Computed values

With HSE06, we obtain for a nitrogen interstitial paired with a silicon dopant on a gallium site in hexagonal GaN (charge +1, spin 1/2, about Cs symmetry, nucleus: Ga with 4 N at 1.91 to 1.94 Å, 2.6 Å from the atom with the most spin) a quadrupole coupling eQVzz/h of ⁶⁹Ga of 33.3 MHz, a field-gradient asymmetry η of 0.41, a net spin on the atom (in its Voronoi cell) of 0.023 electrons, a net s spin on the atom (in its PAW sphere) of 0.006 electrons, a net p spin on the atom (in its PAW sphere) of 0.019 electrons and a net d spin on the atom (in its PAW sphere) of 0.010 electrons.